compound	space group	functional	result
3R-silver aluminate	-	r²SCAN	shear modulus (Hill average) 64.54 GPa; Young's modulus (Hill average) 172.5 GPa; elastic constant C11 321.8 GPa; elastic constant C12 90.86 GPa; elastic constant C13 67.18 GPa; elastic constant C33 510.5 GPa
tetragonal scandium zirconium titanium antimonide ScZrTi2Sb2	I4mm	MACE-MPA-0 (machine-learned potential)	shear modulus (Hill average) 45.52 GPa; Young's modulus (Hill average) 119.0 GPa; elastic constant C11 131.1 GPa; elastic constant C12 81.30 GPa; elastic constant C13 85.37 GPa; elastic constant C33 164.7 GPa
chalcopyrite In0.5Ga0.5Sb	-	PBEsol	shear modulus (Hill average) 25.09 GPa; Young's modulus (Hill average) 63.87 GPa; elastic constant C11 70.32 GPa; elastic constant C12 35.40 GPa; elastic constant C13 35.40 GPa; elastic constant C33 68.95 GPa
tetragonal NiCu6Zn intermetallic	P4/mmm	MACE-MPA-0 (machine-learned potential)	shear modulus (Hill average) 49.03 GPa; Young's modulus (Hill average) 130.6 GPa; elastic constant C11 218.2 GPa; elastic constant C12 54.57 GPa; elastic constant C13 115.2 GPa; elastic constant C33 160.1 GPa
tetragonal Ti6MoW3Al2 intermetallic	I4mm	PET-OMat-S (machine-learned potential)	shear modulus (Hill average) 36.53 GPa; Young's modulus (Hill average) 101.1 GPa; highest zone-centre vibration of the computed cell 318.1 cm⁻¹; energy of mixing from Ti3Mo2Al and Ti3W2Al in the P4/mmm structure 1.984 meV/atom; Poisson's ratio (Hill average) 0.384; longitudinal speed of sound in a polycrystal 4.789 km/s
Ba2PdSe	R-3m	MACE-MPA-0 (machine-learned potential)	shear modulus (Hill average) 16.52 GPa; Young's modulus (Hill average) 42.32 GPa; elastic constant C11 53.28 GPa; elastic constant C12 19.41 GPa; elastic constant C13 21.60 GPa; elastic constant C33 57.98 GPa
monoclinic silver indium gallium oxide Ag3InGa2O6	C2/m	MACE-MPA-0 (machine-learned potential)	shear modulus (Hill average) 48.28 GPa; Young's modulus (Hill average) 128.0 GPa; highest zone-centre vibration of the computed cell 585.0 cm⁻¹; energy of mixing from AgInO2 and AgGaO2 in the R-3m structure 12.27 meV/atom; Poisson's ratio (Hill average) 0.326; longitudinal speed of sound in a polycrystal 5.187 km/s
orthorhombic Sr2ZnGa3 intermetallic	Pmm2	PET-OMAD-S (machine-learned potential)	shear modulus (Hill average) 22.60 GPa; Young's modulus (Hill average) 57.30 GPa; Poisson's ratio (Hill average) 0.267; longitudinal speed of sound in a polycrystal 3.772 km/s; transverse speed of sound in a polycrystal 2.126 km/s; elastic Debye temperature 241.2 K
Cd3SSeTe	P3m1	Stillinger-Weber (force field)	shear modulus (Hill average) 27.52 GPa; Young's modulus (Hill average) 69.77 GPa; elastic constant C11 86.01 GPa; elastic constant C12 31.09 GPa; elastic constant C13 30.04 GPa; elastic constant C33 96.77 GPa
orthorhombic titanium nitride Ti4N3	Cmmm	GFN1-xTB (tight binding)	shear modulus (Hill average) 73.36 GPa; Young's modulus (Hill average) 197.7 GPa; Poisson's ratio (Hill average) 0.348; longitudinal speed of sound in a polycrystal 7.705 km/s; transverse speed of sound in a polycrystal 3.723 km/s; elastic Debye temperature 569.5 K
tetragonal Nb3ZnPt4 intermetallic	I4/mmm	PET-OMat-S (machine-learned potential)	shear modulus (Hill average) 79.68 GPa; Young's modulus (Hill average) 211.9 GPa; highest zone-centre vibration of the computed cell 229.4 cm⁻¹; energy of mixing from NbPt and ZnPt in the P4/mmm structure 130.0 meV/atom; Poisson's ratio (Hill average) 0.329; longitudinal speed of sound in a polycrystal 4.663 km/s
tetragonal ordered InP0.6Sb0.4	I-4m2	PBEsol	shear modulus (Hill average) 25.52 GPa; Young's modulus (Hill average) 66.26 GPa; elastic constant C11 95.04 GPa; elastic constant C12 26.84 GPa; elastic constant C13 43.11 GPa; elastic constant C33 76.96 GPa